Simulation summary

Crystal  Symmetry  Case  Functional  Remark  Result
TaW$_{3}$SSe$_{7}$  Pm, monoclinic  -  GFN1-xTB (tight binding)  -  density of states within about 0.4 eV of the Fermi level 0.379 states/eV per atom
Sc$_{8}$As$_{4}$S$_{3}$  C2/m, monoclinic  -  HLE17  -  density of states within about 0.4 eV of the Fermi level 0.538 states/eV per atom
Ca$_{2}$Cu$_{3}$AlGe$_{4}$  P-4m2, tetragonal  neutral Ca-site vacancy (VCa), supercell of 30 atoms  PBEsol  -  density of states within about 0.4 eV of the Fermi level 0.308 states/eV per atom
Sc$_{3}$FeC$_{3}$  Cmcm, orthorhombic  neutral Sc-site vacancy (VSc) (site 1 of 2), supercell of 28 atoms  PBEsol  -  density of states within about 0.4 eV of the Fermi level 0.562 states/eV per atom
Ca2MgPt7P3  I-4m2  neutral P vacancy (4-fold site), 26-atom cell  r2SCAN  -  density of states within about 0.4 eV of the Fermi level 0.324 states/eV per atom
NbSn$_{2}$S$_{6}$  R-3, rhombohedral  neutral Sn-on-Nb antisite defect (SnNb), supercell of 36 atoms  rVV10  -  density of states within about 0.4 eV of the Fermi level 0.283 states/eV per atom
Ca$_{2}$AuAg  Fm-3m, cubic  Pb-for-Au substitution (PbAu), 1 out of 8  r²SCAN+SOC  -  density of states within about 0.4 eV of the Fermi level 0.533 states/eV per atom
HfTi$_{7}$N$_{4}$  Imm2, orthorhombic  neutral N-site vacancy (VN) (site 3 of 3), supercell of 36 atoms  r²SCAN+SOC  -  density of states within about 0.4 eV of the Fermi level 0.520 states/eV per atom
V2MnCo9  P4/mmm  -  PBEsol+SOC  -  density of states within about 0.4 eV of the Fermi level 1.210 states/eV per atom; largest spin moment on one atom 1.958 μB; largest orbital moment on one atom, in size 0.015 μB
Ca3Al2Si2  C2/m  -  HSE06  -  density of states within about 0.4 eV of the Fermi level 0.236 states/eV per atom
WCoGe2Si2  P4/mmm  Ga substituting for Si, 12.5% Ga  vdW-DF-cx  -  density of states within about 0.4 eV of the Fermi level 0.331 states/eV per atom
AlB2-type zirconium boride  P6/mmm, hexagonal  Ga-for-Zr substitution (GaZr), 1 out of 8  PBEsol  -  density of states within about 0.4 eV of the Fermi level 0.105 states/eV per atom
Sr$_{2}$CaPt$_{7}$Si$_{2}$  C2/m, monoclinic  neutral Pt-site vacancy (VPt) (site 2 of 3), supercell of 36 atoms  r2SCAN  -  density of states within about 0.4 eV of the Fermi level 0.350 states/eV per atom
MgLaPd  P-62m, hexagonal  neutral Mg-on-La antisite defect (MgLa), supercell of 27 atoms  revTPSS  -  density of states within about 0.4 eV of the Fermi level 0.718 states/eV per atom
AgIn$_{2}$  Fm-3m, cubic  neutral N interstitial ($\mathrm{N_{i}}$), supercell of 24 atoms  PBEsol  -  density of states within about 0.4 eV of the Fermi level 0.367 states/eV per atom
Ba$_{2}$YPdO$_{6}$  Fm-3m, cubic  -  HSE06  -  density of states within about 0.4 eV of the Fermi level 0.710 states/eV per atom
La2Ni4AlP3  P-4m2  Zn substituting for Al, 1 in 4  HSE06  -  density of states within about 0.4 eV of the Fermi level 0.367 states/eV per atom
SrMoF6  R-3  -  r2SCAN  doubtful: the cells may differ in a second way, such as a distortion that only some of them made, so their differences needn't come from the stated change  density of states within about 0.4 eV of the Fermi level 0.460 states/eV per atom
L10 manganese aluminum  -  Ir-for-Mn substitution (IrMn), 1 out of 16  r2SCAN  -  density of states within about 0.4 eV of the Fermi level 0.521 states/eV per atom; spin polarisation near the Fermi level -41.10 %; net spin moment of the cell 40.63 μB; largest spin moment on one atom 2.981 μB
TiIr$_{3}$O$_{8}$  R-3, rhombohedral  F-for-O substitution (FO) (next to 3 Ir), 1 out of 16  r2SCAN  -  density of states within about 0.4 eV of the Fermi level 0.466 states/eV per atom
In$_{2}$Te  P-3m1, trigonal  -  PBEsol  doubtful  density of states within about 0.4 eV of the Fermi level 0.349 states/eV per atom
Sc$_{15}$RuN$_{16}$  Im-3m, cubic  -  WC  -  density of states within about 0.4 eV of the Fermi level 0.243 states/eV per atom
L12 AuCu3  Pm-3m  Hf substituting for Au, 1 in 8  r²SCAN+SOC  -  density of states within about 0.4 eV of the Fermi level 0.322 states/eV per atom
CeCo4B4-type YRh$_{4}$B$_{4}$  -  -  SG4  -  density of states within about 0.4 eV of the Fermi level 0.416 states/eV per atom